aqueous-phase scission of the germanium–oxygen bond in Ge(OH)3-OGe(OH)3 (a molecular model for GeO2) by the HF2⁻ ion, explicit solvation by 3 further H2O, 1 mol dm⁻³ etchant, by an associative mechanism by LC-ωPBE-D3(BJ)/SMD//B3LYP-D4 (remark: this method missed its lab check) -> Gibbs energy of the product complex relative to the separated reactants (25 °C) 16.2 kJ/mol
the aqueous cleavage of the Si-C bond of Si(OH)3-CH2SiH3 (a cluster model of SiC or SiCO) by acid hydrolysis with H3O⁺, 3 further explicit waters, etchant at 1 mol/L, dissociative path by r²SCAN-D4/SMD//B3LYP-D4 (remark: this method missed its lab check; probably too high, as the hydronium must stay beside the bond) -> Gibbs energy of the product complex relative to the separated reactants (25 °C) -44.1 kJ/mol
aqueous-phase scission of the silicon–oxygen bond in Si(OSiH3)F2-OSiH3 (a molecular model for SiO2) by the HF2⁻ ion, explicit solvation by 3 further H2O, 1 mol dm⁻³ etchant, by an associative mechanism by LC-ωPBE-D3(BJ)/SMD//B3LYP-D4 (remark: this method missed its lab check) -> Gibbs energy of the product complex relative to the separated reactants (25 °C) -1.7 kJ/mol
Si-Si bond scission by HF(aq) in SiH2(OH)-Si(GeH3)3 (a molecular model of SiGe), explicit solvation by 3 further H2O, 1 mol dm⁻³ etchant, by an associative mechanism by ωB97M-V/SMD//B3LYP-D4 (remark: this method missed its lab check) -> Gibbs energy of the product complex relative to the separated reactants (25 °C) -88.3 kJ/mol
the aqueous cleavage of the Ge-O bond of Ge(OH)3-OSi(OH)3 (a cluster model of SiGe's oxide) by HCl, 3 further explicit waters, etchant at 1 mol/L, its parts already together, associative path by r²SCAN-D4/SMD//B3LYP-D4 (remark: this method missed its lab check) -> Gibbs energy of the product complex relative to the separated reactants (25 °C) 11.0 kJ/mol
the aqueous cleavage of the Si-O bond of Si(OSiH3)2(OH)-OSiH3 (a cluster model of SiO2) by HF2⁻, 3 further explicit waters, etchant at 1 mol/L, associative path by ωB97M-V/C-PCM//B3LYP-D4 (remark: this method missed its lab check) -> Gibbs energy of the product complex relative to the separated reactants (25 °C) 26.3 kJ/mol
aqueous-phase scission of the germanium–silicon bond in Ge(SiH3)(OH)2-SiH3 (a molecular model for SiGe) by the OH⁻ ion, explicit solvation by 3 further H2O, 1 mol dm⁻³ etchant, by an associative mechanism by LC-ωPBE-D3(BJ)/SMD//B3LYP-D4 (remark: this method missed its lab check) -> Gibbs energy of the product complex relative to the separated reactants (25 °C) -15.2 kJ/mol
the aqueous cleavage of the In-As bond of In(OH)2(H2O)-AsH2 (a cluster model of InAs) by H2SO4, 3 further explicit waters, etchant at 1 mol/L, its parts already together, a path on which the metal first binds the new group by PBE0-D3(BJ)/SMD//B3LYP-D4 (remark: this method missed its lab check; includes the metal's uptake of water; the metal may hold too few waters) -> Gibbs energy of the product complex relative to the separated reactants (25 °C) -22.9 kJ/mol
aqueous etch step in which acid hydrolysis with H3O⁺ breaks the Si-N bond of SiF2-NH in silicon nitride modeled as the ring cluster SiF2NH(SiH2NH)2, explicit solvation by 3 further H2O, 1 mol dm⁻³ etchant, by an associative mechanism by ωB97M-V/C-PCM//B3LYP-D4 (remark: this method missed its lab check) -> Gibbs energy of the product complex relative to the separated reactants (25 °C) -61.9 kJ/mol
the aqueous cleavage of the Ga-As bond of GaCl2(H2O)-AsH2 (a cluster model of GaAs) by H3PO4, 3 further explicit waters, etchant at 1 mol/L, a path on which the metal first binds the new group by LC-ωPBE-D3(BJ)/SMD//B3LYP-D4 (remark: this method missed its lab check; includes the metal's uptake of water; the metal may hold too few waters) -> Gibbs energy of the product complex relative to the separated reactants (25 °C) -19.2 kJ/mol
aqueous cleavage of the Si-O bond of Si(OPO(OH)2)(OSiH3)2-OSiH3 (a cluster model of SiO2) by water (helped by H3PO4), explicit solvation by 3 further H2O, 1 mol dm⁻³ etchant, by an associative mechanism by PBE0-D3(BJ)/SMD//B3LYP-D4 (remark: this method missed its lab check) -> Gibbs energy of the product complex relative to the separated reactants (25 °C) 4.3 kJ/mol
the aqueous cleavage of the Si-O bond of Si(OSiH3)3-OH (a cluster model of SiO2) by HF, 3 further explicit waters, etchant at 1 mol/L, associative path by r²SCAN-D4/SMD//B3LYP-D4 (remark: this method missed its lab check) -> Gibbs energy of the product complex relative to the separated reactants (25 °C) 13.5 kJ/mol